Computed values

monoclinic Cs3La3Si2I4 in Cc | PBE | length of lattice vector a 10.24 angstrom | cell length b 14.53 angstrom | c lattice constant 15.59 angstrom
trigonal PbGe2Si3C6 in P31m | PBEsol | volume per atom 11.9 Å³ per atom
InGaAl3As5 in R3m | PBE | volume per atom 24.7 Å³ per atom
trigonal HfZrNbS6 in P3m1, neutral Nb-on-Hf antisite, 36-atom cell | PBEsol | DOS near EF (about ±0.4 eV) 0.354 states/eV per atom
hexagonal ordered Sn0.5Si0.5C(10-10) in P63mc, 11.6 Å film | PBE | VBM depth below vacuum 4.96 eV
tetragonal PdAuCu2Sn2 in I4mm | PBE | volume per atom 17.9 Å³ per atom
In3Ga2P2As3 in R3m | PBE | length of lattice vector a 4.186 angstrom | c lattice constant 51.44 angstrom | mass density 4.918 g cm⁻³ | average nearest-neighbor distance ⟨dNN⟩ 2.518 angstrom | closest atom–atom distance 2.387 angstrom
Hf2SnS6 in C2/m, sheet, 2 layers | rev-vdW-DF2 | cleaving energy 0.31 J/m2